{"compound": "In4GaAs4Sb", "space_group": "Cm", "system": "(010) surface, 8.6 Å film", "method": "hybrid DFT (HSE06)", "calculated minimum vertical band gap [eV]": 1.502}